{"compound": "Zn12As7Te2", "space_group": "C2/m, #12", "system": "(201) surface", "method": "r2SCAN", "surface energy [J/m²]": 0.33}
{"compound": "CsSc2AsSe2", "space_group": "P6_3/mmc, #194", "method": "r2SCAN+rVV10", "energy of formation [eV per atom]": -1.77}